{"formula": "HfF4(100) surface with one added formula unit of HfF4", "case": "reaction Hf* + F* + Hacac(g) → Hf(acac)* + HF(g) at the added Hf atom (originally bonded to 6 F), 1.52 nm² cell", "xc": "ωB97M-V//r2SCAN+rVV10", "remark": "not checked against measurements", "energy change on ligand uptake [eV]": -1.12}
{"formula": "a-HfO2 with 6.7 F/nm²", "case": "reaction Hf* + F* + Hacac(g) → Hf(acac)* + HF(g) at a top Hf atom (originally bonded to 5 F and 1 O), 1.19 nm² cell", "xc": "r2SCAN+rVV10", "remark": "not checked against measurements; a state may be metastable; one patch of a glass that a learned potential made; the surface is metastable, as it has a lower form", "energy change on ligand uptake [eV]": -0.44}
{"formula": "clean (110) facet of rutile-structured TiO2", "case": "reaction Ti(CF3COO)2* + CF3COOH(g) → Ti(CF3COO)3* + H* (on O) at a top Ti atom (originally bonded to 5 O), 1.15 nm² cell", "xc": "rev-vdW-DF2//r2SCAN+rVV10", "remark": "not checked against measurements; a state may be metastable; sensitive to the slab's thickness", "energy change on ligand uptake [eV]": -0.62}
{"formula": "α-cristobalite SiO2(101) with an F coverage of 4.9 nm⁻²", "case": "reaction Si* + F* + Al(CH3)3(g) → Si(CH3)* + AlF(CH3)2(g) at a top Si atom (originally bonded to 3 O and 1 F), 1.63 nm² cell", "xc": "RPBE//r2SCAN+rVV10", "remark": "not checked against measurements", "energy change on ligand uptake [eV]": -0.71}
{"formula": "fluorinated α-Al2O3(0001), with 10.2 F per nm²", "case": "reaction Al* + CO(g) → Al(CO)* at a top Al atom (originally bonded to 3 F and 3 O), in a rebuilt form of the surface, 1.37 nm² cell", "xc": "HSE06-D3(BJ)//r2SCAN+rVV10", "remark": "not checked against measurements; the starting site has a lower form; the surface has many rebuilt forms, and lower ones may exist", "energy change on ligand uptake [eV]": -0.85}
{"formula": "(10-10)-oriented LaCl3 surface", "case": "reaction LaH2* + Cl* + H2(g) → LaH3* + HCl(g) at a top La atom (originally bonded to 8 Cl), 1.96 nm² cell", "xc": "rev-vdW-DF2//r2SCAN+rVV10", "remark": "not checked against measurements", "energy change on ligand uptake [eV]": 2.16}
{"formula": "ScF3(100), fivefold site", "case": "reaction Sc(CO)* + CO(g) → Sc(CO)2* at a top Sc atom (originally bonded to 5 F), 1.62 nm² cell", "xc": "r2SCAN+rVV10", "remark": "not checked against measurements; a state may be metastable", "energy change on ligand uptake [eV]": 0.38}
{"formula": "clean In2O3(111) surface of the bixbyite phase", "case": "reaction InCl3* + TMEDA(g) → InCl3(TMEDA)* (TMEDA = tetramethylethylenediamine) at a top In atom (originally bonded to 5 O), 1.78 nm² cell", "xc": "rev-vdW-DF2//r2SCAN+rVV10", "remark": "not checked against measurements; a state may be metastable; the last uptake includes an O atom's return to its site", "energy change on ligand uptake [eV]": -1.78}